gas-phase dissociative electron attachment e⁻ + Ge(CH2SiMe3)Cl3 → GeCl3 + CH2SiMe3⁻
functional: PBE0-D3(BJ)//ωB97X-D3(BJ)
remark: not checked against measurements
minimum energy thermochemically required for the reaction at 0 K: 2.61 eV

gas-phase dissociative ionization e⁻ + WO2(OiPr)2 → WO2(OiPr) + OiPr⁺ (rearranged) + 2 e⁻
functional: r2SCAN-D4//ωB97X-D3(BJ)
remark: not checked against measurements
minimum energy thermochemically required for the reaction at 0 K: 10.40 eV

reaction TeCl$_{3}$(g) + e⁻ → TeCl$_{2}$(g) + Cl⁻(g)
functional: ωB97M-V//ωB97X-D3(BJ)
remark: not checked against measurements
minimum energy thermochemically required for the reaction at 0 K: -2.05 eV

gas-phase dissociative ionization e⁻ + Ru(allyl)Br(CO) → Ru(allyl)Br + CO⁺ + 2 e⁻
functional: PBE0-D3(BJ)//ωB97X-D3(BJ)
remark: not checked against measurements
minimum energy thermochemically required for the reaction at 0 K: 16.09 eV

gas-phase EI fragmentation pathway SnCl$_{2}$I$_{2}$ + e⁻ → SnCl$_{2}$I + I⁺ + 2e⁻
functional: PBE0-D3(BJ)//ωB97X-D3(BJ)
remark: not checked against measurements
minimum energy thermochemically required for the reaction at 0 K: 12.71 eV

gas-phase EI fragmentation pathway IrO$_{2}$H + e⁻ → IrO$_{2}$ + H⁺ + 2e⁻
functional: ωB97M-V//ωB97X-D3(BJ)
remark: not checked against measurements
minimum energy thermochemically required for the reaction at 0 K: 16.86 eV

dissociative electron ionisation of an isolated GeH$_{2}$Cl molecule into GeHCl⁺, atomic hydrogen and 2 outgoing electrons
functional: PBE0-D3(BJ)//ωB97X-D3(BJ)
remark: not checked against measurements
minimum energy thermochemically required for the reaction at 0 K: 11.20 eV

gas-phase ion-pair formation e⁻ + Cu(dmap) → Cu⁻ + dmap⁺ (rearranged) + e⁻, dmap: 1-dimethylamino-2-propoxo
functional: r2SCAN-D4//ωB97X-D3(BJ)
remark: not checked against measurements
minimum energy thermochemically required for the reaction at 0 K: 6.80 eV

the gas-phase dissociative electron attachment e⁻ + RhF(NH2) → RhF⁻ + NH2
functional: PBE0-D3(BJ)//ωB97X-D3(BJ)
remark: not checked against measurements; a ground state's spin is unsure
minimum energy thermochemically required for the reaction at 0 K: 1.58 eV

gas-phase dissociative electron attachment e⁻ + Al(allyl)Me2 → AlMe2 + allyl⁻
functional: CCSD(T)//ωB97X-D3(BJ)
remark: not checked against measurements
minimum energy thermochemically required for the reaction at 0 K: 2.49 eV

gas-phase dissociative ionization e⁻ + AlH(tBu) → Al(tBu) + H⁺ + 2 e⁻
functional: CCSD(T)//ωB97X-D3(BJ)
remark: not checked against measurements
minimum energy thermochemically required for the reaction at 0 K: 15.56 eV

gas-phase dissociative electron attachment e⁻ + GeMeCl → GeMe⁻ + Cl
functional: PBE0-D3(BJ)//ωB97X-D3(BJ)
remark: not checked against measurements
minimum energy thermochemically required for the reaction at 0 K: 3.31 eV